Task: estimate the PBEsol on r²SCAN+rVV10 geometries result for Mg dopant on the Al sublattice at the (101̄0)-plane 180° domain wall in wurtzite AlN (IDB*-type zigzag wall, +2% biaxial c-plane strain, defect charge -1, wall area per defect 93 Å², migration under a flat-wall constraint) (remark: not checked against measurements; uncorrected for its images' field, which can attract the wall).
Answer: migration barrier for the domain-wall step through the defect, easier direction 2.176 eV, E_b (wall step through the defect, harder direction) 2.379 eV, overall energy barrier for the domain wall to pass the defect, easier direction 2.415 eV and overall migration barrier of the domain wall past the defect in the harder direction 2.440 eV

Q: What does r²SCAN on r²SCAN+rVV10 geometries give for Y dopant on the Al sublattice at the (112̄0)-plane 180° domain wall in wurtzite AlN (armchair polarity-inversion boundary, defect charge 0, one per 107 Å² of interface, migration without kinks or bulging) (remark: not checked against measurements)?
A: The migration barrier for the domain-wall step through the defect, easier direction is 1.854 eV, the E_b (wall step through the defect, harder direction) is 1.855 eV, the overall energy barrier for the domain wall to pass the defect, easier direction is 2.166 eV, the overall migration barrier of the domain wall past the defect in the harder direction is 2.166 eV and the E_b of the pristine domain wall (same wall area) is 2.048 eV.

Task: estimate the HSE06 on r²SCAN+rVV10 geometries result for scandium replacing gallium paired with oxygen replacing nitrogen at the 180-degree domain wall on (101̄0) in wurtzite GaN (zigzag inversion domain boundary (IDB*), charge state q = +1, defect at fractional coordinates (0.333, 0.667, 0) and (0.333, 0.667, -0.5) of the non-polar parent cell, one defect per 99 Å² of wall, planar wall motion) (remark: not checked against measurements; uncorrected for its images' field, which can attract the wall).
Answer: migration barrier for the domain-wall step through the defect, easier direction 3.307 eV, E_b (wall step through the defect, harder direction) 3.383 eV, overall energy barrier for the domain wall to pass the defect, easier direction 3.473 eV and overall migration barrier of the domain wall past the defect in the harder direction 3.723 eV

Task: estimate the r²SCAN on r²SCAN+rVV10 geometries result for wurtzite AlN with a nitrogen vacancy at a 180° domain wall on the (101̄0) plane (zigzag inversion domain boundary (IDB*), charge state q = +3, one defect per 93 Å² of wall, planar wall motion) (remark: not checked against measurements; uncorrected for its images' field, which can attract the wall).
Answer: migration barrier for the domain-wall step through the defect, easier direction 2.149 eV, E_b (wall step through the defect, harder direction) 3.197 eV, overall energy barrier for the domain wall to pass the defect, easier direction 3.649 eV and overall migration barrier of the domain wall past the defect in the harder direction 3.831 eV